DFT results

## ordered Ti₂PI₀.₅Br₀.₅ in P6̄m2, m/n superlattice, m = 1, n = 1
GGA-PBE results
ρ: 5.316 g cm⁻³
mean nearest-neighbor separation: 2.573 Å
a-axis length: 3.443 Å
unit-cell edge length c: 14.00 Å
mean Br–neighbor distance (6 nearest neighbors): 2.768 Å
mean I–neighbor distance (6 nearest neighbors): 2.867 Å